First-principles data

Al(CH₂CHCH₂)(N(CH₃)₂)2(ads) on CoAl(110) with Al/Co surface termination / rev-vdW-DF2 (remark: the program warned about an electronic state) / longest intra-adsorbate C-C bond length 1.51 Å / intra-adsorbate Al–C bond length 2.05 Å / longest intra-adsorbate Al-N bond length 2.00 Å / intra-adsorbate C–N bond length 1.48 Å
Rh(acac)3 on Rh(111) with 15.9 preadsorbed Si atoms per nm², 1.57 nm² cell, acac: acetylacetonate / rev-vdW-DF2 / longest intra-adsorbate C-C bond length 1.51 Å / intra-adsorbate Rh–O bond length 2.00 Å / intra-adsorbate C–O bond length 1.28 Å
BHOC(CF3)(CHC(CF3)(O)) adsorbed on Ir(111) / rev-vdW-DF2 (remark: some starts fell apart, so it may be short-lived) / longest intra-adsorbate C-C bond length 1.54 Å / longest intra-adsorbate C-F bond length 1.36 Å
cyclo[CH(CH3)CH2CH2CH2CH2] adsorbed on Si-terminated ZrSi2(021) (axes c < a < b) / rev-vdW-DF2 / longest intra-adsorbate C-C bond length 1.55 Å
Ti(N(CH3)2)Cp adsorbed on Al-terminated γ-TiAl(110) / rev-vdW-DF2 / longest intra-adsorbate C-C bond length 1.43 Å
C₆H₆ adsorbed on the Si-terminated TiSi(210) surface (b < c < a) / rev-vdW-DF2 / longest intra-adsorbate C-C bond length 1.40 Å
CH₂CH₂CH₂CH₂CH₂CH₂CH₂CH₂ ring adsorbed on Ru(0001) / rev-vdW-DF2 / longest intra-adsorbate C-C bond length 1.54 Å
TaCp(CO)2 adsorbed on Si-terminated TaSi2(10-12) / rev-vdW-DF2 (remark: the surface itself rearranges) / longest intra-adsorbate C-C bond length 1.43 Å / longest intra-adsorbate C-O bond length 1.33 Å